Simulation summary

Compound & Space group & Method & Shortest H–N distance [Å] & Shortest C–H distance [Å] & Shortest C–O distance [Å] & Shortest C–N distance [Å] & Distance between nearest carbon atoms [Å] & Shortest C–Br distance [Å] \\
\hline
triclinic C14H10Br3N5O4 & P-1, #2 & r2SCAN+rVV10 & 1.01 & 1.08 & 1.25 & 1.34 & 1.37 & 1.90 \\